When BaIn2Ga2 (I4/mmm) is calculated with DFT-PBEsol, the ΔH$_f$ is -0.4 eV per atom. When α-phosphorus(V) nitride (No. 15) is calculated with DFT-r2SCAN, the ΔH$_f$ is -0.4 eV per atom. Experiment gives P3N5 (phase not stated) a formation enthalpy of -71.4 kcal/mol, or -0.387 eV/atom (298 K). We ran DFT-PBEsol on SrHg$_2$Ga$_2$ (No. 139) and found that its ΔH$_f$ is -0.4 eV per atom. We ran DFT-HSE06 on Ba$_3$Sc$_2$WO$_9$ (No. 164) and found that its ΔH$_f$ is -3.1 eV per atom. When chalcopyrite NaPN2 (I-42d) is calculated with DFT-HSE06, the ΔH$_f$ is -0.7 eV per atom. We ran DFT-r2SCAN on Hf3Nb3H (Pmm2) and found that its ΔH$_f$ is -0.1 eV per atom. We ran DFT-r2SCAN on KC2N2I (C2/m) and found that its ΔH$_f$ is 0.1 eV per atom. When CdPb$_3$ (No. 221) is calculated with DFT-r2SCAN, the ΔH$_f$ is 0.1 eV per atom. When Hf$_2$BBi (No. 166) is calculated with r²SCAN+rVV10, the ΔH$_f$ is -0.5 eV per atom. We ran DFT-PBEsol on La$_6$Pb$_2$HO (No. 225) and found that its ΔH$_f$ is -1.0 eV per atom. When CsRbPb$_2$Br$_6$ (No. 6) is calculated with r²SCAN+rVV10, the ΔH$_f$ is -1.4 eV per atom. We ran DFT-r2SCAN on zircon scandium orthovanadate and found that its ΔH$_f$ is -3.1 eV per atom. We ran DFT-r2SCAN on Lu$_6$NiCu$_5$Si$_6$ (No. 189) and found that its ΔH$_f$ is -0.7 eV per atom. We ran DFT-r2SCAN on TlFe$_3$Te$_3$ (No. 11) and found that its ΔH$_f$ is -0.1 eV per atom. We ran DFT-r2SCAN on SrSiH (No. 63) and found that its ΔH$_f$ is -0.5 eV per atom. We ran r²SCAN+D4 on ordered NBr$_{0.5}$Cl$_{0.5}$ (No. 51) and found that its ΔH$_f$ is -0.1 eV per atom.